Computed values

Formula; Symmetry; Method; Volume [Å³ per atom]
InAl2N3; P3m1; PET-OMAD-S+D3(BJ) (machine-learned potential); 11.9
VCr3; Fm-3m; SevenNet-l3i5 (machine-learned potential); 12.0